Calculated properties

bare Ir(111), surface Ir atom (bonded to 9 Ir, and to Cl of the adsorbate; level with the adsorbate-free surface's top heavy atom; one of 5 alike) beside the adsorbed product of the step WCl5 → WCl4* + Cl*, coverage 0.98 per nm² / PBEsol ΔSCF on r²SCAN+rVV10 geometries (remark: its lab check passed, but had no case like this; the product may have lower forms) / binding energy of the Ir 4f7/2 photoemission line (zero at the Fermi level, calibrated using one measured line) 60.54 eV / Ir 4f7/2 core-level shift with respect to the substrate line -0.27 eV